First-principles data

| formula | space group | system | method | volume [Å³/atom] |
|---|---|---|---|---|
| Ti4HfCN4 | R3m | -1.5% biaxial strain in the (0001) plane | DFT (LDA) | 9.5 |
| ordered Ge0.4Si0.6 | Cm | at 1 GPa | GFN1-xTB (tight binding) | 22.6 |